| formula | system | functional | remark | result |
|---|---|---|---|---|
| clean TiN(100) | reaction WCl5 → WCl4* + Cl* at a full inhibitor layer of aniline (bound by aniline → C6H6N* + ½ H2; 4.5 per nm²), 1.78 nm² supercell, gas pressure 10 Pa | transition-state theory on optB88-vdW//r²SCAN+rVV10 | not checked against measurements; from a constrained structure, not a true saddle; its electronic state is in doubt; the adsorbed precursor is ionized, so this holds only at about one per cell; the top may be a constrained point on the way into the layer; with estimated vibrations | Arrhenius activation energy referenced to the adsorbed state at 400 °C 1.52 eV; log10 of the site-normalized forward reaction rate in s⁻¹ at 400 °C, treating the reaction as irreversible -6.7 |
| clean Ru(0001) | reaction Ru(tmm)(CO)3 → C7H5O3Ru* + H* (by C-H scission; Ru(tmm)(CO)3 = tricarbonyl(trimethylenemethane)ruthenium) at a full inhibitor layer of 1,3-diisopropylimidazol-2-ylidene (bound by IiPr → C9H15N2* + ½ H2; 1.9 per nm²), 1.57 nm² supercell, gas pressure 10 Pa | transition-state theory on optB88-vdW//r²SCAN+rVV10 | not checked against measurements; the inhibitors move aside, over an unknown barrier; with estimated vibrations | Arrhenius activation energy referenced to the adsorbed state at 250 °C 1.25 eV; log10 k_fwd (k_fwd in s⁻¹, adsorbed reactant) at 250 °C 0.4; lg(k_rev/s⁻¹), T = 250 °C 6.6; log10 of the reaction probability per impingement at T = 250 °C -12.6 |